Simulation summary

With r2SCAN+rVV10, we obtain for Pb2FeSb in No. 12 a formation energy of 0.04 eV per atom.